Relaxed structures from a DFT study of CoCp2 adsorbed on θ-TaN(0001), with a full layer of NH in the places of the next N

They can include metastable forms and reference structures, such as a clean host or a free molecule. Learned potentials proposed many of the starting structures, and made any amorphous part.

A slab (C10CoH22N48Ta48, net moment 4.7 μB), relaxed in r2SCAN+rVV10 with the first 36 atoms held:
129
Lattice="10.1499 0 0 -5.0749 8.79 0 0 0 32" pbc="T T F"
Ta 0 0 5
Ta 5.075 0 5
Ta 2.537 1.465 5
Ta 7.612 1.465 5
Ta 0 2.93 5
Ta 5.075 2.93 5
Ta -2.537 4.395 5
Ta 2.537 4.395 5
Ta 0 5.86 5
Ta 5.075 5.86 5
Ta -2.537 7.325 5
Ta 2.537 7.325 5
N 3.383 0 6.44
N 8.458 0 6.44
N 0.846 1.465 6.44
N 5.921 1.465 6.44
N -1.692 2.93 6.44
N 3.383 2.93 6.44
N 0.846 4.395 6.44
N 5.921 4.395 6.44
N -1.692 5.86 6.44
N 3.383 5.86 6.44
N -4.229 7.325 6.44
N 0.846 7.325 6.44
Ta 0 0 7.88
Ta 5.075 0 7.88
Ta 2.537 1.465 7.88
Ta 7.612 1.465 7.88
Ta 0 2.93 7.88
Ta 5.075 2.93 7.88
Ta -2.537 4.395 7.88
Ta 2.537 4.395 7.88
Ta 0 5.86 7.88
Ta 5.075 5.86 7.88
Ta -2.537 7.325 7.88
Ta 2.537 7.325 7.88
N 3.383 0 9.313
N 8.458 -0.001 9.314
N 0.846 1.465 9.314
N 5.92 1.464 9.313
N -1.692 2.929 9.313
N 3.383 2.931 9.313
N 0.846 4.395 9.313
N 5.921 4.395 9.313
N -1.692 5.86 9.313
N 3.384 5.861 9.314
N -4.229 7.325 9.313
N 0.846 7.324 9.314
Ta 0 0 10.77
Ta 2.538 1.464 10.768
Ta 7.61 1.462 10.77
Ta -0.003 2.93 10.768
Ta 5.074 2.928 10.769
Ta -2.537 4.394 10.77
Ta 2.538 4.397 10.769
Ta -0.001 5.859 10.771
Ta 5.077 5.859 10.769
Ta -2.537 7.323 10.771
Ta 2.535 7.325 10.771
Ta -0.001 8.789 10.771
N 3.38 0.002 12.174
N 8.458 0.001 12.177
N 0.842 1.461 12.172
N 5.918 1.463 12.175
N 3.386 2.933 12.173
N 8.458 2.927 12.174
N 0.845 4.397 12.175
N 5.92 4.395 12.174
N -1.692 5.858 12.178
N 3.383 5.857 12.175
N -4.225 7.327 12.176
N 0.847 7.323 12.178
Ta 0.009 0.016 13.639
Ta 2.545 1.456 13.63
Ta 7.605 1.46 13.636
Ta -0.021 2.931 13.633
Ta 5.075 2.928 13.636
Ta 2.549 4.415 13.636
Ta 7.609 4.387 13.64
Ta 5.09 5.847 13.635
Ta -0.004 5.858 13.642
Ta -2.533 7.322 13.642
Ta 2.521 7.326 13.643
Ta -0.005 8.784 13.643
N 3.375 0.008 14.867
N 0.857 1.484 14.865
N 5.918 1.466 14.877
N 3.369 2.935 14.866
N 8.456 2.923 14.874
N 0.86 4.374 14.861
N 5.918 4.394 14.874
N -1.694 5.854 14.877
N 3.4 5.876 14.869
N 0.846 7.322 14.877
N 5.907 7.33 14.872
N 3.395 8.782 14.871
H 3.319 0.105 15.87
H 0.867 1.493 15.878
H 5.938 1.529 15.886
H -1.671 2.895 15.885
H 3.347 2.934 15.879
H 0.908 4.289 15.867
H 5.906 4.417 15.886
H -1.684 5.863 15.889
H 3.46 5.864 15.879
H 0.854 7.322 15.887
H 5.859 7.34 15.883
H 3.409 8.773 15.884
H 1.681 5.843 17.137
H -0.029 8.775 17.103
H -0.663 4.544 17.344
H -2.325 7.395 17.326
C -0.514 8.518 18.034
C 1.205 5.561 18.065
C -0.057 4.872 18.178
C -1.741 7.77 18.155
Co -0.22 6.722 19.071
C 5.021 0.011 19.332
C 1.662 5.836 19.366
C -2.066 7.656 19.529
H 5.936 0.521 19.59
C -0.335 4.662 19.551
H 2.555 6.38 19.63
H -2.919 7.143 19.945
H -1.21 4.183 19.96
C 0.68 5.333 20.287
C -0.982 8.214 20.26
H -0.891 8.239 21.335
H 0.732 5.413 21.362

A slab (C10CoH22N48Ta48, net moment 0.9 μB), relaxed in r2SCAN+rVV10 with the first 36 atoms held:
129
Lattice="10.1499 0 0 -5.0749 8.79 0 0 0 32" pbc="T T F"
Ta 0 0 5
Ta 5.075 0 5
Ta 2.537 1.465 5
Ta 7.612 1.465 5
Ta 0 2.93 5
Ta 5.075 2.93 5
Ta -2.537 4.395 5
Ta 2.537 4.395 5
Ta 0 5.86 5
Ta 5.075 5.86 5
Ta -2.537 7.325 5
Ta 2.537 7.325 5
N 3.383 0 6.44
N 8.458 0 6.44
N 0.846 1.465 6.44
N 5.921 1.465 6.44
N -1.692 2.93 6.44
N 3.383 2.93 6.44
N 0.846 4.395 6.44
N 5.921 4.395 6.44
N -1.692 5.86 6.44
N 3.383 5.86 6.44
N -4.229 7.325 6.44
N 0.846 7.325 6.44
Ta 0 0 7.88
Ta 5.075 0 7.88
Ta 2.537 1.465 7.88
Ta 7.612 1.465 7.88
Ta 0 2.93 7.88
Ta 5.075 2.93 7.88
Ta -2.537 4.395 7.88
Ta 2.537 4.395 7.88
Ta 0 5.86 7.88
Ta 5.075 5.86 7.88
Ta -2.537 7.325 7.88
Ta 2.537 7.325 7.88
N 3.382 0 9.314
N 8.459 0 9.313
N 0.846 1.466 9.314
N 5.92 1.464 9.313
N -1.692 2.93 9.314
N 3.382 2.93 9.313
N 0.846 4.395 9.313
N 5.92 4.394 9.313
N -1.692 5.86 9.313
N 3.383 5.86 9.314
N -4.229 7.325 9.313
N 0.845 7.324 9.313
Ta 0.001 0.001 10.768
Ta 2.538 1.463 10.771
Ta 7.611 1.464 10.769
Ta -0.002 2.931 10.77
Ta 5.074 2.927 10.77
Ta 2.537 4.395 10.77
Ta 7.612 4.395 10.771
Ta -0.002 5.859 10.771
Ta 5.076 5.857 10.768
Ta -2.538 7.323 10.771
Ta 2.536 7.325 10.768
Ta -0.001 8.789 10.771
N 3.38 -0.001 12.178
N 8.459 0.004 12.173
N 0.843 1.464 12.175
N 5.92 1.461 12.176
N -1.692 2.929 12.175
N 3.384 2.93 12.177
N 0.845 4.399 12.177
N 5.918 4.393 12.174
N -1.693 5.859 12.178
N 3.382 5.855 12.172
N -4.228 7.326 12.175
N 0.848 7.323 12.175
Ta 0.01 0.02 13.635
Ta 2.546 1.451 13.643
Ta 7.609 1.464 13.638
Ta -0.019 2.936 13.636
Ta 5.075 2.92 13.636
Ta 2.547 4.411 13.639
Ta 7.607 4.388 13.642
Ta 5.086 5.842 13.634
Ta -0.005 5.861 13.643
Ta -2.538 7.321 13.641
Ta 2.525 7.326 13.63
Ta -0.005 8.782 13.642
N 0.852 1.486 14.87
N 5.922 1.461 14.877
N 3.371 2.936 14.871
N 8.458 2.926 14.875
N 0.858 4.385 14.873
N 5.914 4.389 14.874
N -1.696 5.855 14.877
N 3.394 5.878 14.865
N 0.857 7.323 14.867
N 5.895 7.328 14.86
N -1.696 8.788 14.877
N 3.394 8.779 14.866
H 0.822 1.52 15.88
H 5.955 1.497 15.888
H -1.667 2.928 15.887
H 3.356 2.944 15.884
H 0.898 4.342 15.883
H 5.87 4.386 15.885
H -1.695 5.882 15.888
H 3.397 5.894 15.878
H 0.971 7.332 15.87
H 5.795 7.334 15.865
H -1.705 8.789 15.888
H 3.404 8.757 15.879
H -3.389 5.998 17.23
H -0.018 5.993 17.22
H -0.015 8.677 17.217
H -3.419 8.682 17.259
C -3.407 6.626 18.109
C 0.002 6.632 18.092
C -3.427 8.035 18.123
C 0.009 8.041 18.09
Co -1.699 7.326 19.09
C -3.364 6.172 19.475
C -0.017 6.193 19.464
C -3.368 8.452 19.497
C -0.036 8.473 19.459
H 1.735 0.687 19.837
H 5.005 0.711 19.788
H 6.823 5.139 19.788
H -0.038 5.164 19.789
C -3.419 7.3 20.329
C 0.038 7.331 20.304
H -3.392 7.289 21.407
H 0.027 7.333 21.383

A slab (C10CoH22N48Ta48, net moment 4.7 μB), relaxed in r2SCAN+rVV10 with the first 36 atoms held:
129
Lattice="10.1499 0 0 -5.0749 8.79 0 0 0 32" pbc="T T F"
Ta 0 0 5
Ta 5.075 0 5
Ta 2.537 1.465 5
Ta 7.612 1.465 5
Ta 0 2.93 5
Ta 5.075 2.93 5
Ta -2.537 4.395 5
Ta 2.537 4.395 5
Ta 0 5.86 5
Ta 5.075 5.86 5
Ta -2.537 7.325 5
Ta 2.537 7.325 5
N 3.383 0 6.44
N 8.458 0 6.44
N 0.846 1.465 6.44
N 5.921 1.465 6.44
N -1.692 2.93 6.44
N 3.383 2.93 6.44
N 0.846 4.395 6.44
N 5.921 4.395 6.44
N -1.692 5.86 6.44
N 3.383 5.86 6.44
N -4.229 7.325 6.44
N 0.846 7.325 6.44
Ta 0 0 7.88
Ta 5.075 0 7.88
Ta 2.537 1.465 7.88
Ta 7.612 1.465 7.88
Ta 0 2.93 7.88
Ta 5.075 2.93 7.88
Ta -2.537 4.395 7.88
Ta 2.537 4.395 7.88
Ta 0 5.86 7.88
Ta 5.075 5.86 7.88
Ta -2.537 7.325 7.88
Ta 2.537 7.325 7.88
N 3.382 -0.001 9.313
N 8.458 0 9.313
N 0.846 1.465 9.314
N 5.92 1.464 9.312
N -1.692 2.93 9.314
N 3.382 2.93 9.313
N 0.846 4.395 9.314
N 5.921 4.395 9.314
N -1.692 5.859 9.314
N 3.384 5.86 9.314
N -4.229 7.325 9.313
N 0.845 7.324 9.314
Ta 0 0.001 10.768
Ta 2.538 1.463 10.768
Ta 7.61 1.463 10.769
Ta -0.003 2.931 10.769
Ta 5.075 2.928 10.769
Ta -2.538 4.394 10.773
Ta 2.538 4.396 10.769
Ta -0.002 5.858 10.773
Ta 5.077 5.858 10.769
Ta -2.538 7.322 10.771
Ta 2.535 7.324 10.769
Ta -0.002 8.788 10.769
N 3.379 0.001 12.174
N 8.456 0.003 12.174
N 0.843 1.462 12.172
N 5.918 1.461 12.174
N 3.386 2.932 12.174
N 8.458 2.927 12.176
N 0.846 4.398 12.177
N 5.919 4.395 12.176
N -1.692 5.857 12.182
N 3.383 5.856 12.173
N -4.226 7.328 12.175
N 0.847 7.322 12.176
Ta 0.006 0.018 13.636
Ta 2.544 1.454 13.635
Ta 7.603 1.463 13.636
Ta -0.019 2.933 13.631
Ta 5.078 2.925 13.635
Ta 2.551 4.413 13.636
Ta 5.089 5.848 13.636
Ta -2.535 7.32 13.638
Ta 2.521 7.325 13.634
Ta -0.008 8.78 13.635
Ta 7.61 4.387 13.652
Ta -0.003 5.857 13.653
N 3.377 0.003 14.871
N 0.854 1.482 14.866
N 5.914 1.457 14.872
N 3.37 2.933 14.867
N 8.463 2.915 14.876
N 0.865 4.371 14.87
N 5.907 4.394 14.874
N -1.698 5.861 14.885
N 3.397 5.878 14.866
N 0.852 7.332 14.874
N 5.906 7.335 14.866
N 3.392 8.781 14.867
H 3.352 0.046 15.881
H 0.86 1.481 15.878
H 5.915 1.465 15.884
H -1.602 2.843 15.881
H 3.36 2.936 15.88
H 0.923 4.26 15.874
H 5.809 4.42 15.88
H -1.72 5.906 15.896
H 3.396 5.885 15.879
H 0.924 7.416 15.879
H 5.873 7.359 15.877
H 3.401 8.761 15.88
H 0.23 5.771 16.895
H 7.522 4.187 16.953
H 6.265 6.408 17.778
H -0.863 8.047 17.782
C 0.136 6.061 17.931
C 7.343 4.467 17.982
C 6.665 5.633 18.413
C -0.431 7.271 18.396
H 1.054 4.331 19.033
H 8.259 2.769 19.132
C 7.734 3.712 19.145
C 0.573 5.297 19.072
Co -1.488 5.581 19.115
C 6.743 5.659 19.836
C -0.452 7.204 19.82
C 0.237 6.016 20.235
C 7.341 4.435 20.287
H 6.364 6.444 20.474
H -0.87 7.95 20.48
H 7.521 4.16 21.315
H 0.398 5.7 21.254

A slab (C10CoH22N48Ta48, net moment 2.6 μB), relaxed in r2SCAN+rVV10 with the first 36 atoms held:
129
Lattice="10.1499 0 0 -5.0749 8.79 0 0 0 32" pbc="T T F"
Ta 0 0 5
Ta 5.075 0 5
Ta 2.537 1.465 5
Ta 7.612 1.465 5
Ta 0 2.93 5
Ta 5.075 2.93 5
Ta -2.537 4.395 5
Ta 2.537 4.395 5
Ta 0 5.86 5
Ta 5.075 5.86 5
Ta -2.537 7.325 5
Ta 2.537 7.325 5
N 3.383 0 6.44
N 8.458 0 6.44
N 0.846 1.465 6.44
N 5.921 1.465 6.44
N -1.692 2.93 6.44
N 3.383 2.93 6.44
N 0.846 4.395 6.44
N 5.921 4.395 6.44
N -1.692 5.86 6.44
N 3.383 5.86 6.44
N -4.229 7.325 6.44
N 0.846 7.325 6.44
Ta 0 0 7.88
Ta 5.075 0 7.88
Ta 2.537 1.465 7.88
Ta 7.612 1.465 7.88
Ta 0 2.93 7.88
Ta 5.075 2.93 7.88
Ta -2.537 4.395 7.88
Ta 2.537 4.395 7.88
Ta 0 5.86 7.88
Ta 5.075 5.86 7.88
Ta -2.537 7.325 7.88
Ta 2.537 7.325 7.88
N 3.382 -0.001 9.314
N 8.458 -0.001 9.313
N 0.846 1.465 9.314
N 5.92 1.464 9.313
N -1.692 2.93 9.314
N 3.383 2.93 9.314
N 0.846 4.395 9.314
N 5.92 4.394 9.314
N -1.692 5.86 9.314
N 3.383 5.86 9.315
N -4.229 7.325 9.313
N 0.846 7.324 9.314
Ta 0 0 10.768
Ta 2.538 1.463 10.769
Ta 7.611 1.464 10.768
Ta -0.001 2.931 10.768
Ta 5.074 2.928 10.771
Ta 2.538 4.395 10.77
Ta 7.611 4.395 10.77
Ta -0.002 5.859 10.771
Ta 5.077 5.858 10.77
Ta -2.539 7.322 10.771
Ta 2.536 7.324 10.769
Ta -0.003 8.788 10.769
N 3.38 -0.001 12.175
N 8.458 0.003 12.174
N 0.843 1.463 12.172
N 5.917 1.463 12.175
N 3.387 2.929 12.177
N 8.459 2.926 12.172
N 0.847 4.4 12.176
N 5.92 4.394 12.178
N -1.692 5.858 12.178
N 3.382 5.858 12.175
N -4.23 7.326 12.176
N 0.845 7.32 12.176
Ta 0.006 0.017 13.63
Ta 2.543 1.45 13.637
Ta 7.611 1.475 13.633
Ta -0.014 2.936 13.634
Ta 5.076 2.923 13.644
Ta 2.552 4.409 13.637
Ta 7.61 4.389 13.64
Ta 5.086 5.846 13.642
Ta -0.003 5.86 13.643
Ta -2.541 7.32 13.643
Ta 2.531 7.318 13.636
Ta -0.019 8.781 13.635
N 3.379 0.001 14.876
N 5.923 1.445 14.871
N 0.85 1.483 14.866
N -1.685 2.921 14.863
N 3.369 2.929 14.872
N 0.861 4.384 14.871
N 5.92 4.39 14.878
N -1.693 5.856 14.877
N 3.388 5.875 14.871
N 0.855 7.332 14.872
N 5.901 7.335 14.864
N 3.381 8.784 14.864
H 3.404 0.072 15.885
H 5.933 1.393 15.882
H 0.847 1.488 15.879
H -1.629 2.833 15.867
H 3.344 2.935 15.884
H 0.915 4.353 15.882
H 5.936 4.428 15.889
H -1.708 5.845 15.888
H 3.343 5.896 15.881
H 0.884 7.352 15.883
H 5.833 7.404 15.869
H 3.386 8.779 15.877
H -0.943 4.376 17.189
H -2.626 7.222 17.165
H 6.907 2.983 17.265
H 5.165 5.94 17.304
C 7.489 3.293 18.12
C -1.456 4.054 18.084
C 5.746 6.292 18.144
C -3.141 6.947 18.075
Co -2.866 5.172 19.078
C -1 4.261 19.431
C -2.703 7.244 19.411
C 7.131 3.157 19.483
C 5.477 6.059 19.516
H -0.107 4.792 19.72
H -1.787 7.749 19.676
H 6.237 2.681 19.859
H 4.624 5.531 19.914
C -1.972 3.724 20.294
C -3.639 6.685 20.3
H -1.96 3.757 21.373
H -3.581 6.687 21.377

A slab (C10CoH22N48Ta48, net moment 2.9 μB), relaxed in r2SCAN+rVV10 with the first 36 atoms held:
129
Lattice="10.1499 0 0 -5.0749 8.79 0 0 0 32" pbc="T T F"
Ta 0 0 5
Ta 5.075 0 5
Ta 2.537 1.465 5
Ta 7.612 1.465 5
Ta 0 2.93 5
Ta 5.075 2.93 5
Ta -2.537 4.395 5
Ta 2.537 4.395 5
Ta 0 5.86 5
Ta 5.075 5.86 5
Ta -2.537 7.325 5
Ta 2.537 7.325 5
N 3.383 0 6.44
N 8.458 0 6.44
N 0.846 1.465 6.44
N 5.921 1.465 6.44
N -1.692 2.93 6.44
N 3.383 2.93 6.44
N 0.846 4.395 6.44
N 5.921 4.395 6.44
N -1.692 5.86 6.44
N 3.383 5.86 6.44
N -4.229 7.325 6.44
N 0.846 7.325 6.44
Ta 0 0 7.88
Ta 5.075 0 7.88
Ta 2.537 1.465 7.88
Ta 7.612 1.465 7.88
Ta 0 2.93 7.88
Ta 5.075 2.93 7.88
Ta -2.537 4.395 7.88
Ta 2.537 4.395 7.88
Ta 0 5.86 7.88
Ta 5.075 5.86 7.88
Ta -2.537 7.325 7.88
Ta 2.537 7.325 7.88
N 3.383 -0.001 9.315
N 8.459 0 9.314
N 0.846 1.465 9.315
N 5.921 1.464 9.313
N -1.692 2.93 9.314
N 3.382 2.93 9.313
N 0.845 4.396 9.314
N 5.92 4.394 9.313
N -1.691 5.86 9.314
N 3.383 5.86 9.314
N -4.229 7.325 9.314
N 0.846 7.325 9.315
Ta 0.002 0 10.771
Ta 5.073 -0.001 10.771
Ta 2.538 1.463 10.771
Ta 7.613 1.464 10.769
Ta -0.001 2.93 10.768
Ta 5.073 2.926 10.768
Ta 2.536 4.395 10.769
Ta 7.611 4.395 10.767
Ta -0.001 5.862 10.771
Ta 5.076 5.859 10.767
Ta -2.538 7.324 10.773
Ta 2.538 7.324 10.768
N 3.383 0 12.18
N 8.464 0.003 12.178
N 0.842 1.465 12.176
N 5.922 1.463 12.175
N 3.381 2.93 12.175
N 8.456 2.926 12.172
N 0.846 4.401 12.178
N 5.919 4.392 12.17
N -1.694 5.861 12.179
N 3.38 5.856 12.172
N -4.228 7.324 12.179
N 0.847 7.322 12.176
Ta 0.014 0.011 13.646
Ta 2.541 1.453 13.641
Ta 7.619 1.475 13.637
Ta -0.005 2.927 13.631
Ta 5.071 2.923 13.633
Ta 2.542 4.405 13.638
Ta 7.593 4.391 13.629
Ta 5.08 5.841 13.629
Ta 0.003 5.879 13.646
Ta 2.538 7.319 13.631
Ta -0.013 8.788 13.642
Ta -2.539 7.323 13.651
N 3.386 0.004 14.881
N 0.846 1.488 14.869
N 5.929 1.46 14.869
N -1.684 2.943 14.865
N 3.375 2.935 14.87
N 0.84 4.392 14.87
N 5.917 4.389 14.868
N -1.692 5.838 14.875
N 3.39 5.872 14.866
N 0.866 7.338 14.869
N 5.902 7.313 14.875
N 3.383 8.784 14.87
H 3.42 0.067 15.89
H 5.95 1.483 15.88
H 0.8 1.572 15.875
H -1.66 2.945 15.877
H 3.387 2.962 15.88
H 0.833 4.38 15.883
H 5.928 4.406 15.879
H -1.73 5.731 15.88
H 3.38 5.896 15.878
H 5.83 7.225 15.88
H 0.959 7.341 15.876
H 3.374 8.774 15.883
H -0.811 7.085 16.959
H -3.632 8.702 16.958
H 5.632 0.476 17.701
H 2.63 2.195 17.701
C 1.584 0.243 17.976
C -0.595 7.375 17.978
C 2.2 1.461 18.364
C 0.143 8.523 18.365
Co -1.841 8.557 19.113
H -1.531 5.729 19.187
C -0.973 6.653 19.164
H 5.713 7.392 19.184
C -3.923 8.341 19.162
C 2.272 1.456 19.784
C 0.103 8.584 19.784
C 1.57 0.301 20.276
C -0.537 7.394 20.277
H 5.598 0.578 20.395
H 2.735 2.215 20.396
H 1.44 0.036 21.313
H -0.699 7.149 21.315

A slab (C10CoH22N48Ta48, net moment 2.8 μB), relaxed in r2SCAN+rVV10 with the first 36 atoms held:
129
Lattice="10.1499 0 0 -5.0749 8.79 0 0 0 32" pbc="T T F"
Ta 0 0 5
Ta 5.075 0 5
Ta 2.537 1.465 5
Ta 7.612 1.465 5
Ta 0 2.93 5
Ta 5.075 2.93 5
Ta -2.537 4.395 5
Ta 2.537 4.395 5
Ta 0 5.86 5
Ta 5.075 5.86 5
Ta -2.537 7.325 5
Ta 2.537 7.325 5
N 3.383 0 6.44
N 8.458 0 6.44
N 0.846 1.465 6.44
N 5.921 1.465 6.44
N -1.692 2.93 6.44
N 3.383 2.93 6.44
N 0.846 4.395 6.44
N 5.921 4.395 6.44
N -1.692 5.86 6.44
N 3.383 5.86 6.44
N -4.229 7.325 6.44
N 0.846 7.325 6.44
Ta 0 0 7.88
Ta 5.075 0 7.88
Ta 2.537 1.465 7.88
Ta 7.612 1.465 7.88
Ta 0 2.93 7.88
Ta 5.075 2.93 7.88
Ta -2.537 4.395 7.88
Ta 2.537 4.395 7.88
Ta 0 5.86 7.88
Ta 5.075 5.86 7.88
Ta -2.537 7.325 7.88
Ta 2.537 7.325 7.88
N 3.383 -0.001 9.313
N 0.845 1.465 9.314
N 5.92 1.464 9.313
N 3.383 2.93 9.313
N 8.458 2.929 9.313
N 0.846 4.395 9.313
N 5.921 4.395 9.314
N -1.692 5.859 9.313
N 3.384 5.861 9.314
N -4.229 7.325 9.313
N 0.846 7.324 9.314
N 3.383 8.789 9.314
Ta 0 0 10.77
Ta 2.538 1.463 10.768
Ta 7.61 1.462 10.77
Ta -0.003 2.93 10.768
Ta 5.074 2.928 10.769
Ta -2.538 4.394 10.77
Ta 2.538 4.396 10.768
Ta -0.002 5.858 10.771
Ta 5.077 5.858 10.77
Ta -2.538 7.323 10.771
Ta 2.535 7.324 10.771
Ta -0.001 8.788 10.77
N 3.38 0.001 12.174
N 8.457 0.001 12.176
N 0.842 1.461 12.172
N 5.917 1.462 12.175
N 3.386 2.933 12.173
N 8.458 2.926 12.174
N 0.846 4.396 12.175
N 5.919 4.394 12.175
N -1.692 5.858 12.179
N 3.383 5.857 12.175
N -4.225 7.327 12.177
N 0.847 7.322 12.178
Ta 0.008 0.016 13.638
Ta 2.544 1.455 13.63
Ta 7.604 1.46 13.636
Ta -0.022 2.931 13.634
Ta 5.075 2.926 13.637
Ta 2.549 4.414 13.635
Ta 7.609 4.387 13.641
Ta 5.09 5.846 13.636
Ta -0.004 5.857 13.642
Ta -2.534 7.321 13.643
Ta 2.521 7.326 13.642
Ta -0.005 8.782 13.642
N 3.375 0.009 14.867
N 0.856 1.483 14.865
N 5.916 1.463 14.877
N 3.368 2.933 14.866
N 8.456 2.921 14.874
N 0.861 4.374 14.861
N 5.917 4.393 14.875
N -1.694 5.854 14.877
N 3.398 5.876 14.869
N 0.846 7.321 14.877
N 5.905 7.331 14.872
N 3.394 8.782 14.871
H 3.326 0.11 15.87
H 0.867 1.491 15.878
H 5.931 1.51 15.887
H 3.345 2.933 15.879
H 8.474 2.879 15.884
H 0.916 4.29 15.865
H 5.905 4.415 15.886
H -1.678 5.863 15.887
H 3.442 5.867 15.88
H 0.857 7.322 15.888
H 5.846 7.344 15.883
H 3.409 8.773 15.883
H -0.756 4.475 17.218
H 1.592 5.785 17.246
H -2.415 7.336 17.196
H -0.109 8.718 17.223
C -0.217 4.767 18.108
C 1.049 5.456 18.12
C -1.897 7.665 18.086
C -0.669 8.42 18.097
Co -0.456 6.571 19.069
C -0.596 4.49 19.448
C -2.334 7.489 19.426
C -0.31 8.628 19.441
C 1.399 5.678 19.464
H -3.218 6.961 19.745
H 5.657 0.33 19.796
H -1.497 3.989 19.766
H 2.267 6.212 19.82
C 0.355 5.125 20.287
C -1.314 8.008 20.265
H -1.307 7.981 21.344
H 0.328 5.156 21.366

A slab (C10CoH22N48Ta48, net moment 1 μB), relaxed in r2SCAN+rVV10 with the first 36 atoms held:
129
Lattice="10.1499 0 0 -5.0749 8.79 0 0 0 32" pbc="T T F"
Ta 0 0 5
Ta 5.075 0 5
Ta 2.537 1.465 5
Ta 7.612 1.465 5
Ta 0 2.93 5
Ta 5.075 2.93 5
Ta -2.537 4.395 5
Ta 2.537 4.395 5
Ta 0 5.86 5
Ta 5.075 5.86 5
Ta -2.537 7.325 5
Ta 2.537 7.325 5
N 3.383 0 6.44
N 8.458 0 6.44
N 0.846 1.465 6.44
N 5.921 1.465 6.44
N -1.692 2.93 6.44
N 3.383 2.93 6.44
N 0.846 4.395 6.44
N 5.921 4.395 6.44
N -1.692 5.86 6.44
N 3.383 5.86 6.44
N -4.229 7.325 6.44
N 0.846 7.325 6.44
Ta 0 0 7.88
Ta 5.075 0 7.88
Ta 2.537 1.465 7.88
Ta 7.612 1.465 7.88
Ta 0 2.93 7.88
Ta 5.075 2.93 7.88
Ta -2.537 4.395 7.88
Ta 2.537 4.395 7.88
Ta 0 5.86 7.88
Ta 5.075 5.86 7.88
Ta -2.537 7.325 7.88
Ta 2.537 7.325 7.88
N 3.384 0 9.314
N 8.458 -0.001 9.313
N 0.846 1.464 9.314
N 5.92 1.465 9.313
N 3.383 2.929 9.313
N 8.458 2.929 9.313
N 0.845 4.394 9.313
N 5.92 4.395 9.314
N -1.692 5.86 9.313
N 3.383 5.859 9.313
N -4.229 7.325 9.313
N 0.846 7.325 9.314
Ta 2.535 1.464 10.771
Ta 7.612 1.463 10.771
Ta -0.001 2.928 10.77
Ta 5.075 2.93 10.77
Ta -2.537 4.393 10.768
Ta 2.535 4.392 10.77
Ta -0.001 5.858 10.77
Ta 5.072 5.86 10.768
Ta -2.537 7.326 10.769
Ta 2.537 7.324 10.771
Ta 0.002 8.788 10.77
Ta 5.073 8.788 10.771
N 0.847 1.462 12.178
N 5.924 1.467 12.177
N 3.382 2.931 12.176
N 8.455 2.931 12.175
N 0.842 4.392 12.175
N 5.917 4.391 12.172
N -1.689 5.862 12.173
N 3.383 5.856 12.174
N -4.229 7.326 12.175
N 0.845 7.324 12.175
N -1.692 8.787 12.175
N 3.383 8.788 12.179
Ta 2.521 1.466 13.642
Ta 7.616 1.461 13.643
Ta -0.005 2.922 13.642
Ta 5.083 2.946 13.638
Ta -2.531 4.385 13.63
Ta 2.529 4.39 13.636
Ta 0.001 5.856 13.638
Ta 5.053 5.861 13.634
Ta -2.526 7.344 13.635
Ta 2.534 7.317 13.642
Ta 0.015 8.776 13.636
Ta 5.071 8.787 13.642
N 3.397 0.016 14.87
N 0.847 1.461 14.877
N 5.905 1.471 14.872
N 3.394 2.922 14.871
N 8.451 2.938 14.867
N 0.841 4.393 14.877
N 5.931 4.413 14.865
N -1.707 5.863 14.866
N 3.381 5.851 14.874
N -4.213 7.304 14.86
N 0.842 7.323 14.875
N 3.381 8.784 14.878
H 3.44 0.007 15.881
H 8.477 0.008 15.889
H 0.856 1.458 15.887
H 5.845 1.484 15.883
H 3.41 2.914 15.883
H -1.751 3.038 15.87
H 0.856 4.437 15.888
H 5.942 4.423 15.878
H 3.4 5.807 15.884
H -1.732 5.862 15.879
H -4.163 7.218 15.865
H 0.832 7.346 15.887
H 7.687 1.526 17.207
H -0.101 2.806 17.23
H 4.334 7.339 17.221
H -3.52 8.735 17.257
C 8.221 1.855 18.086
C -0.668 2.51 18.103
C 4.881 7.638 18.103
C -4.068 8.399 18.126
Co 9.705 0.712 19.08
C 7.879 1.588 19.437
C -0.301 2.769 19.47
C 4.465 7.486 19.451
C -3.673 8.594 19.495
H 2.281 0.335 19.827
H 7.004 1.05 19.774
H 0.599 3.266 19.797
H 3.557 7.003 19.782
C 8.861 2.2 20.293
C 5.48 8.033 20.313
H 8.859 2.178 21.372
H 5.45 8.05 21.391
